Calculated properties

tetragonal NiMnSe2 [P4/mmm, No. 123]; r²SCAN+rVV10; colour CIELAB (L*) 71; colour CIELAB (a*) 0.00; colour CIELAB (b*) 11; colour CIELAB (C*) 11